tetragonal Be1 Ge1 Na2 Se4 (space group No. 82)
functional: DFT (PBEsol)
mean electronic relative permittivity: 6.070
long-wavelength refractive index (mean over directions): 2.464
birefringence (extraordinary less ordinary index): -0.011